First-principles data

DFT (r2SCAN) run on Pt7Al (space group Fm-3m) finished: ΔE_f = -0.35 eV per atom